Calculated properties

Calculations on SbNbAs2Br2 (P-6m2) with LDA yield a density of states within about 0.2 eV of the Fermi energy of 0.726 states/eV per atom.
With PBE+D3, we obtain for KCaI3 (P4/mbm) a calculated smallest valence-to-conduction band gap at the same k-point of 3.682 eV.
Calculations on Hg₂Cd (I4/mmm) with CHGNet 0.3.0 (machine-learned potential) yield an average volume per atom of 26 Å³ per atom.
With GGA-PBE, we obtain for Cs2BiSbO4 (C2) an electron effective mass of 0.90 mₑ.